Calculated properties

| crystal | space group | case | method | result |
|---|---|---|---|---|
| Sr2Cr3As2O2 | I-4m2 | -1% biaxial strain in the (001) plane | HSE06 | net magnetic moment μ 0.37 μB per atom |
| Na$_2$TaNbO$_6$ | #44 | - | PBEsol | average electron effective mass 0.44 m0 |